Computed values

We ran r²SCAN on r²SCAN+rVV10 geometries on a surface Si atom (bonded to 3 Si, and to Ga of the adsorbate; 0.1 Å below the adsorbate-free surface's top heavy atom) beside intact adsorbed GaMe3 on bare Si(100), with buckled dimers (p(2×2)) (coverage 0.85 per nm²) (remark: at best metastable, as a reacted form is lower) and found that its ground-state Bader charge of Si is 0.25 e and its Bader charge on Si in the core-hole state, including the charge of the hole is -1.08 e.